[SCAN] Cr3V (Fm-3m, no. 225) (remark: doubtful): mixing energy relative to V and Cr in the Im-3m structure = -61.26 meV atom⁻¹
[PBEsol] CrV (Pm-3m, no. 221) (remark: doubtful): mixing energy relative to V and Cr in the Im-3m structure = -84.43 meV atom⁻¹